Calculated properties

crystal  system  functional  remark  trap charge state in equilibrium with E_F at E_v of 4H-SiC [e]  lowest-formation-energy charge state at the 4H-SiC conduction band minimum [e]
O vacancy with added F near the interface of SiO2 on the polar faces of 4H-SiC (model 3)  in a-SiO2 0.8 Å from interface 1, the Si-face 4H-SiC(0001)/a-SiO2 interface  HISS  one site in one model; shallow levels aren't counted; the passivant doesn't stay bonded at the defect; its depth differs with its charge  1  -1